First-principles data

We ran r²SCAN on an O atom (bonded to 2 In and 1 Zn; 3.78 Å from the defect) at interstitial H (charge +1; as a hydroxyl; nearest metals Ga at 2.3 Å, Zn at 2.5 Å, Zn at 2.6 Å, Ga at 2.6 Å and Zn at 2.8 Å) in amorphous InGaZnO4 generated with a cooling rate of 270 K/ps (remark: such values missed their lab check; a learned potential made the glass; includes a lasting rearrangement of the glass) and found that its nuclear quadrupole coupling constant C_Q of ¹⁷O is 3.71 MHz and its asymmetry parameter of the nuclear quadrupole interaction is 0.29.